First-principles data

Ru–ligand bond scission in Ru(CH₃C(CH₂)CH₃)F₄* giving RuF₄* + CH₃C(CH₂)CH₃* over Al-terminated RuAl(100)
functional: RPBE//rev-vdW-DF2
remark: this method puts whole depositions too far uphill
reaction energy with each species adsorbed separately: 0.46 eV

bare Cu(111), reaction Hhfac → C5HF6O2* + H* (by C-H scission; Hhfac = hexafluoroacetylacetone (enol)), 0.88 nm² cell
functional: RPBE//r2SCAN+rVV10
remark: not checked against measurements
reaction energy to the adsorbed products, relative to the separated reactants: 1.72 eV

the reaction N2H4* + Cl* → NH2NH* + HCl* on Mo(110) precovered with 5.3 Cl per nm², 1.12 nm² cell
functional: optB88-vdW//rev-vdW-DF2
remark: not checked against measurements; the layer rearranges into a higher form than its reference, and a lower one may exist; an adsorbed state may be short-lived
reaction energy with each species adsorbed separately: 0.85 eV

reaction Al(acac)(CH3)* → Al(acac)* + CH3* on Ni(111), acac: acetylacetonate
functional: RPBE//rev-vdW-DF2
remark: this method puts whole depositions too far uphill
reaction energy with each species adsorbed separately: -0.65 eV

SiClN(C(CH$_{3}$)(NCH$_{3}$))(CH$_{3}$)* → Me-amd* + SiCl* on Ni-terminated δ-Ni$_{2}$Si(100) (b < a < c), Me-amd: N,N'-dimethylacetamidinate
functional: rev-vdW-DF2
remark: not checked against measurements
reaction energy with each species adsorbed separately: 0.29 eV

reaction CH$_{2}$CO* + O* → CHCO* + OH* on the Ir(111) surface
functional: optB88-vdW//rev-vdW-DF2
remark: not checked against measurements
reaction energy with each species adsorbed separately: 0.03 eV

NiAl(110) with a terrace Br coverage of 1.1 nm⁻², etch step *Al + *Br → AlBr(g) (the Al is an adatom, and takes Br from the terrace), surface unit cell of 0.92 nm²
functional: r2SCAN+rVV10
remark: not checked against measurements
reaction energy to the separated products: 1.89 eV
surface reaction energy before product desorption: -1.00 eV
E$_{des}$(product): 2.88 eV

hydroxylated (001) surface of monoclinic HfO$_{2}$, bearing 7.6 bridging OH groups per square nanometre, reaction O-H* + (O)2Hf(NEtMe)2* → (O)3Hf(NEtMe)* + HNEtMe (later ligand exchange; following O-H* + Hf(NEtMe)4 → O-Hf(NEtMe)3* + HNEtMe and then O-H* + O-Hf(NEtMe)3* → (O)2Hf(NEtMe)2* + HNEtMe; the grafted Hf is bonded to three O of the surface), surface cell area 1.06 nm²
functional: RPBE//r2SCAN+rVV10
remark: not checked against measurements; may be largely strain
reaction energy to the separated products: -1.14 eV
ΔE$_{rxn}$ (adsorbed products, before desorption): -1.24 eV
energy required to desorb the gaseous product: 0.10 eV

methylated amorphous SiO2 (a model of SiOCH), with 2.8 Si-CH3 and 1.4 OH per nm², reaction C8H18O3P* + H2 → OctPO3H2 + H* at a full inhibitor layer of octylphosphonic acid (bound by OctPO3H2 + OH* → PC8H18O3* + H2O; 0.7 per nm²), 1.45 nm² cell
functional: r2SCAN+rVV10
remark: this method missed its lab check on layers' densities and losses; one patch of a glass that a learned potential made; the slab may have a lower form
reaction energy to the adsorbed products, relative to the separated reactants: 0.98 eV
ΔE, separated reactants → separated products: 1.77 eV
energy of desorption of the volatile product: 0.79 eV

CHCCHCO(ads) → CCCHCO(ads) + H(ads) on the Ru(10$\bar{1}$1) surface
functional: RPBE//rev-vdW-DF2
remark: not checked against measurements
reaction energy with each species adsorbed separately: 0.13 eV

amorphous InGaZnO4 with 6.9 OH per nm², reaction O-H* + Ru(tmm)(CO)3 → O-Ru(CO)3(tmm·H)* (Ru(tmm)(CO)3 = tricarbonyl(trimethylenemethane)ruthenium) at a full inhibitor layer of (dimethylamino)trimethylsilane (bound by SiMe3(NMe2) + H* → SiC3H9* + C2H7N; 3.4 per nm²), less one molecule per cell,, 1.16 nm² cell
functional: HSE06-D3(BJ)//r2SCAN+rVV10
remark: not checked against measurements; one patch of a glass that a learned potential made; the slab has a lower form
reaction energy to the adsorbed products, relative to the separated reactants: 1.38 eV

CHCHC(CHC)CHC(ads) → CCHC(CHC)CHC(ads) + H(ads) on the Co(0001) surface
functional: optB88-vdW//rev-vdW-DF2
remark: not checked against measurements
reaction energy with each species adsorbed separately: 0.05 eV

cyclo[CCH$_{2}$CH$_{2}$CHCHCH$_{2}$CH$_{2}$CH](ads) → cyclo[CCH$_{2}$CH$_{2}$CHCHCHCH$_{2}$CH](ads) + H(ads) on the Al-terminated (001) surface of θ-CuAl$_{2}$
functional: r2SCAN+rVV10//rev-vdW-DF2
remark: not checked against measurements
reaction energy with each species adsorbed separately: 0.45 eV

splitting of CoH(PF$_{3}$)$_{2}$* into CoH(PF$_{3}$)* + PF$_{3}$* on the mixed cobalt/silicon-terminated CoSi(100) surface
functional: optB88-vdW//rev-vdW-DF2
remark: this method puts whole depositions too far uphill
reaction energy with each species adsorbed separately: -0.28 eV

reaction Mo((CH3)3CN)2* → Mo(CH3C(CH2)(CH3)N)((CH3)3CN)* + H* on Si-terminated hexagonal MoSi2(10-11)
functional: rev-vdW-DF2
remark: this method puts whole depositions too far uphill
reaction energy with each species adsorbed separately: -0.34 eV

splitting of CH$_{3}$NH$_{2}$* into CH$_{3}$* + NH$_{2}$* on the mixed aluminum/iridium-terminated IrAl(110) surface
functional: RPBE//rev-vdW-DF2
remark: not checked against measurements
reaction energy with each species adsorbed separately: 0.13 eV

organosilicate glass (SiCOH) with one methyl group to three Si (modelled as Si30C10O55H30), reaction Si-CH3 + HCl → Si-Cl + CH4 of one molecule with one Si-CH3 bond, at one 1.84 Å bond picked as typical, with the attacked Si bonded to 3 O and 1 C, and the leaving C to 3 H and 1 Si at angles of 107°, 113° and 114° to the bond
functional: r2SCAN on r2SCAN+rVV10 geometries
remark: the same calculation in r2SCAN+rVV10 missed its lab check on reaction energies; the glass is a bond-switching model
energy of reaction (referenced to the free gas and pristine glass, with the byproduct desorbed to the gas phase, negative when favorable): -1.02 eV

CH$_{3}$C(C)OH(ads) → CH$_{2}$C(C)OH(ads) + H(ads) on the Rh(211) surface
functional: r2SCAN+rVV10//rev-vdW-DF2
remark: not checked against measurements; the slab's lower magnetic state isn't used
reaction energy with each species adsorbed separately: -0.39 eV

a-C:H with 36 at.% H (modeled as C$_{96}$H$_{54}$), reaction C=C + H2O → C(OH)-CH of one molecule with one C=C bond, at one 1.34 Å bond picked as typical, with the attacked C bonded to 1 H and 2 C, and the double bond's other C to 3 C at angles of 117° and 126° to the bond
functional: rev-vdW-DF2 on r2SCAN+rVV10 geometries
remark: the same calculation in r2SCAN+rVV10 missed its lab check on reaction energies; the glass is a bond-switching model
energy of the product minus that of the free molecule plus the empty glass: 0.96 eV

hydrogenated amorphous SiCN with 39 atomic percent hydrogen (simulated as Si$_{36}$N$_{22}$C$_{28}$H$_{54}$), reaction Si-H + CH3OH → Si-OCH3 + H2 of one molecule with one Si-H bond, attack at Si with 1 H, 2 N and 1 C nearest neighbors, breaking a typical 1.49 Å bond to H, itself attached to 1 Si
functional: PBE0-D3(BJ) on r2SCAN+rVV10 geometries
remark: the same calculation in r2SCAN+rVV10 missed its lab check on reaction energies; the glass is a bond-switching model
energy of reaction (referenced to the free gas and pristine glass, with the byproduct desorbed to the gas phase, negative when favorable): -0.91 eV

cleavage of iodine from surface-bound NbI$_{3}$, with NbI$_{2}$ and I both staying adsorbed, on NbSi$_{2}$(10$\bar{1}$2) terminated by silicon
functional: r2SCAN+rVV10//rev-vdW-DF2
remark: this method puts whole depositions too far uphill; the surface itself rearranges
reaction energy with each species adsorbed separately: -0.14 eV

a-Ta$_{2}$O$_{5}$ (4.7 OH/nm²), reaction O-H* + MoO2Cl2 → O-MoOCl2(OH)* at a full inhibitor layer of butylphosphonic acid (bound by BuPO3H2 + OH* → PC4H10O3* + H2O; 4.7 per nm²), less one molecule per cell,, 1.27 nm² surface unit cell
functional: r2SCAN+rVV10
remark: not checked against measurements; a surface atom is drawn up, over an unknown barrier; one patch of a glass that a learned potential made; the reference layer relaxed to a lower form; the slab has a lower form
reaction energy to the adsorbed products, relative to the separated reactants: -0.04 eV

reaction CoCp(CO)2* → Co(cyclo[CCHCHCHCH])(CO)2* + H* on Si-terminated CoSi2(111) precovered with 1.3 Co(Cp) per nm², 1.49 nm² surface supercell
functional: r2SCAN+rVV10//rev-vdW-DF2
remark: this method puts whole depositions too far uphill; an adsorbed state may be short-lived
reaction energy with each species adsorbed separately: -0.23 eV

amorphous HfSiO4, reaction Hf-O + H2 → Hf-H + H-O of one molecule with one Hf-O bond, at one 2.24 Å bond picked as typical, with the attacked Hf bonded to 6 O, and the leaving O to 1 Si and 2 Hf at angles of 104° and 127° to the bond
functional: r2SCAN+rVV10
remark: this method missed its lab check on reaction energies; a learned potential made the glass; other bonds change too; the search is unsure in glasses with a metal; the attacked bond doesn't fully break
energy of the product minus that of the free molecule plus the empty glass: 1.42 eV

Ta(CH$_{3}$C(CH$_{2}$)CH$_{3}$)F$_{4}$* → TaF$_{4}$* + CH$_{3}$C(CH$_{2}$)CH$_{3}$* on the Al-terminated Al$_{3}$Ta(110) surface
functional: RPBE//rev-vdW-DF2
remark: this method puts whole depositions too far uphill
reaction energy with each species adsorbed separately: -0.07 eV

BHF(ads) → BF(ads) + H(ads) on the W(110) surface
functional: optB88-vdW//rev-vdW-DF2
remark: not checked against measurements
reaction energy with each species adsorbed separately: -0.27 eV

elementary step Ti(NH)I* + H* → Ti(NH)* + HI* on N/Ti-terminated TiN(100)
functional: RPBE//rev-vdW-DF2
remark: this method puts whole depositions too far uphill
reaction energy with each species adsorbed separately: 2.58 eV

dissociation of SiH$_{2}$I$_{2}$* into SiHI$_{2}$* and H* on the Si-terminated TiSi(210) surface (lattice parameters b < c < a)
functional: rev-vdW-DF2
remark: not checked against measurements; a bond is so stretched that an adsorbate may be little more than its pieces
reaction energy with each species adsorbed separately: -0.22 eV

bond scission of adsorbed SiH$_{3}$SiH that gives SiH$_{3}$* and SiH* on the Si-terminated (10$\bar{1}$2) surface of TaSi$_{2}$
functional: RPBE//rev-vdW-DF2
remark: not checked against measurements
reaction energy with each species adsorbed separately: -0.26 eV

amorphous Si$_{2}$N$_{2}$O network, reaction Si-N + NH3 → Si-NH2 + H-N of one molecule with one Si-N bond, search over bonds of this kind, lowest result
functional: rev-vdW-DF2 on r2SCAN+rVV10 geometries
remark: the same calculation in r2SCAN+rVV10 missed its lab check on reaction energies; a learned potential made the glass
energy of the product minus that of the free molecule plus the empty glass: -0.82 eV

the reaction cyclo[CH(SiCl2)CHCHCHCH]* → (Cp)* + SiCl2* on Si-terminated MnP-type RhSi(011) (axes b < a < c)
functional: optB88-vdW//rev-vdW-DF2
remark: not checked against measurements
reaction energy with each species adsorbed separately: 0.59 eV

scission of chemisorbed HCHO into adsorbed HCO and adsorbed H on CsCl-type RuSi(110) with Ru/Si termination
functional: rev-vdW-DF2
remark: not checked against measurements
reaction energy with each species adsorbed separately: 0.10 eV